{"compound": "GeSiSO3", "space_group": "P1", "method": "r2SCAN", "excess enthalpy over a mechanical mixture of I-4 GeSiO4 and I-4 GeSiS4 [meV/atom]": 39.23}